Simulation summary

GGA-PBEsol gives YZr5Zn6 (Immm, #71) a density of states N(E) averaged over approximately EF ± 0.4 eV of 0.692 states/eV per atom, a VRH shear modulus G of 39.39 GPa, a Young's modulus (Voigt–Reuss–Hill average) of 105.2 GPa, a Poisson's ratio (Hill) of 0.336, an aggregate compressional wave velocity VP of 4.751 km/s and a shear sound speed (polycrystalline) of 2.363 km/s. sX-LDA predicts that an atomically thin sheet of MoSeTe (P63mc, #186) (1L) has a calculated minimum vertical band gap of 1.512 eV.